Q: What does GGA-PBEsol give for Zr$_{3}$AlC$_{2}$ MAX phase (space group P6$_{3}$/mmc)?
A: The volume is 15.6 Å³/atom.